Compound  Space group  Method  Remark  ΔH_f [eV atom⁻¹]  measured
NbS₄Ti  P4̄m2  PBE  -  -0.8  -
AgINiP  R3m  PET-OMat-S (machine-learned potential)  -  0.1  -
CuO₅Pb₂Tl  P4/mmm  MACE-MPA-0 (machine-learned potential)  -  -0.9  -
ordered In₀.₇₅Al₀.₂₅Sb  R3m  SCAN  doubtful: it includes the strain energy of another functional's geometry  -0.2  -
Sn2Pb6Se5Te3  Pm  LDA  doubtful: it includes the strain energy of another functional's geometry  -0.4  -
TbV6Ge6  P6/mmm  PBE  -  -0.4  -
CoCuMo₂  P3m1  MACE-MPA-0 (machine-learned potential)  -  0.3  -
MnNbSe₄  P6̄m2  PBE  doubtful: it includes the strain energy of another functional's geometry  -0.6  -
TaWS4  P-6m2  LDA  -  -1.2  -
AlGa₃N₂P₂  P3m1  PBE  doubtful: it includes the strain energy of another functional's geometry  -0.3  -
HfO₄Pb  Cmmm  PBE  -  -2.2  -
AsMn  Fm3̄m  PET-OMat-S (machine-learned potential)  -  -0.1  AsMn (P63/mmc): formation enthalpy = -56.9 kJ/mol (298.15 K)
MgNi₂O₃  Immm  PBE+U  -  -1.9  -
AlInNSb  P4̄m2  TPSS  doubtful  0.0  -
SiSn  P63mc  LAK  -  0.2  -
CdCu₂Se₄Si  I4̄  PET-MAD-S 1.6 (machine-learned potential)  -  -0.5  -